DFT results

SrCaPd2 in Amm2 / r2SCAN / permittivity at 633 nm (ε1) -2.4 / permittivity at 633 nm (ε2) 12
Sr6IrCu in C2/m / r²SCAN+rVV10 / permittivity at 633 nm (ε1) -5.8 / permittivity at 633 nm (ε2) 9.0